Q: What does r2SCAN meta-GGA give for CaCu3Al5 (space group Cmcm)?
A: The nearest neighbours (Cu–Al) is 2.39 Å and the nearest neighbours (Ca–Cu) is 3.29 Å.